{"compound": "Ca2LaAg", "space_group": "P4mm", "method": "r²SCAN", "resistivity times mean free path along worst axis [×10⁻¹⁶ Ω m²]": 44.9, "spin polarisation of current [%]": -3}
{"compound": "AuTi2C", "space_group": "R-3m, no. 166", "method": "r²SCAN", "resistivity times mean free path along worst axis [×10⁻¹⁶ Ω m²]": 24.0}
{"compound": "VCrTe4", "space_group": "C2/m, no. 12", "method": "r2SCAN+rVV10", "resistivity times mean free path along worst axis [×10⁻¹⁶ Ω m²]": 47.3, "spin polarisation of current [%]": -27}
{"compound": "In5CoSc", "space_group": "P4/mmm, no. 123", "method": "r²SCAN", "resistivity times mean free path along worst axis [×10⁻¹⁶ Ω m²]": 25.5}
{"compound": "Ni6SrAs2", "space_group": "P4/mmm, no. 123", "method": "r²SCAN", "resistivity times mean free path along worst axis [×10⁻¹⁶ Ω m²]": 24.6, "spin polarisation of current [%]": 29}
{"compound": "AgAl2", "space_group": "Pmmn", "method": "r²SCAN", "resistivity times mean free path along worst axis [×10⁻¹⁶ Ω m²]": 10.9}
{"compound": "HfZr2Al", "space_group": "P4/mmm", "method": "r²SCAN", "resistivity times mean free path along worst axis [×10⁻¹⁶ Ω m²]": 16.3}
{"compound": "GaZn2Sr3", "space_group": "P4/mmm, no. 123", "method": "r²SCAN", "resistivity times mean free path along worst axis [×10⁻¹⁶ Ω m²]": 23.9}
{"compound": "Zn11CoHf", "space_group": "C2/m, no. 12", "method": "r²SCAN", "resistivity times mean free path along worst axis [×10⁻¹⁶ Ω m²]": 20.8, "spin polarisation of current [%]": 42}
{"compound": "AuCu9Pt2", "space_group": "P4/mmm, no. 123", "method": "r²SCAN", "resistivity times mean free path along worst axis [×10⁻¹⁶ Ω m²]": 11.6}
{"compound": "In5Y3", "space_group": "Cmmm, no. 65", "method": "r²SCAN", "resistivity times mean free path along worst axis [×10⁻¹⁶ Ω m²]": 23.6}
{"compound": "Ni2Y5As", "space_group": "I4/mcm, no. 140", "method": "r²SCAN", "resistivity times mean free path along worst axis [×10⁻¹⁶ Ω m²]": 35.1}
{"compound": "Pt4Ni5Fe4", "space_group": "I4/m, no. 87", "method": "r²SCAN", "resistivity times mean free path along worst axis [×10⁻¹⁶ Ω m²]": 17.3, "spin polarisation of current [%]": 73}
{"compound": "SnPt2SrSb", "space_group": "P21/m, no. 11", "method": "r²SCAN", "resistivity times mean free path along worst axis [×10⁻¹⁶ Ω m²]": 52.9}
{"compound": "La6CuSb2", "space_group": "P-62m", "method": "r2SCAN+rVV10", "resistivity times mean free path along worst axis [×10⁻¹⁶ Ω m²]": 47.5, "spin polarisation of current [%]": 66}
{"compound": "GaPt2SrSi", "space_group": "P4/nmm, no. 129", "method": "r²SCAN", "resistivity times mean free path along worst axis [×10⁻¹⁶ Ω m²]": 30.6}
{"compound": "Hf3Sc2N4", "space_group": "P-3m1, no. 164", "method": "r²SCAN", "resistivity times mean free path along worst axis [×10⁻¹⁶ Ω m²]": 21.4}
{"compound": "ScMgGa2", "space_group": "P4/mmm", "method": "r²SCAN", "resistivity times mean free path along worst axis [×10⁻¹⁶ Ω m²]": 15.2}
{"compound": "Ga12AuLa2", "space_group": "P4/nbm, no. 125", "method": "r²SCAN", "resistivity times mean free path along worst axis [×10⁻¹⁶ Ω m²]": 45.8}
{"compound": "Al2CuLa8", "space_group": "C2/m, no. 12", "method": "r²SCAN", "resistivity times mean free path along worst axis [×10⁻¹⁶ Ω m²]": 34.1}
{"compound": "Y3Ca5Se8", "space_group": "R-3m, no. 166", "method": "r2SCAN+rVV10", "resistivity times mean free path along worst axis [×10⁻¹⁶ Ω m²]": 26.5}
{"compound": "Ti12AuIn3", "space_group": "P4/mmm", "method": "r²SCAN", "resistivity times mean free path along worst axis [×10⁻¹⁶ Ω m²]": 52.5, "spin polarisation of current [%]": 38}
{"compound": "Zr2Pt4Zn3", "space_group": "C2/m", "method": "r²SCAN", "resistivity times mean free path along worst axis [×10⁻¹⁶ Ω m²]": 39.1}
{"compound": "ZrNb2", "space_group": "P63/mmc", "method": "r²SCAN", "resistivity times mean free path along worst axis [×10⁻¹⁶ Ω m²]": 12.3}